{"compound": "Sc6Ag5", "space_group": "Immm", "method": "DFT-r2SCAN", "400–700 nm absorption cross section per volume of a sphere in water in the small-particle limit [μm²/μm³]": 27, "700–1350 nm absorption cross section per volume of a sphere in water in the small-particle limit [μm²/μm³]": 8.8}
{"compound": "NbZnGa", "space_group": "Amm2", "method": "DFT-r2SCAN", "400–700 nm absorption cross section per volume of a sphere in water in the small-particle limit [μm²/μm³]": 12, "700–1350 nm absorption cross section per volume of a sphere in water in the small-particle limit [μm²/μm³]": 4.3}